DFT results

Task: estimate the HSE06-D3//r2SCAN+rVV10 result for Si2H6 adsorbed on fluorinated α-Al2O3(0001), with 15.3 bridging F per nm² (coverage 0.73 per nm², intact) (remark: not checked against measurements).
Answer: E_slab+ads − E_slab − E_ads,free -0.34 eV

Q: What does PBE0-D3(BJ)//ωB97X-D3(BJ) give for gaseous Rh(acac) (acac: acetylacetonate) (remark: the singlet is spin-contaminated, so the true gap may be twice this; a ground state's spin is unsure)?
A: The E(singlet) − E(triplet) is 1.7 kJ mol⁻¹.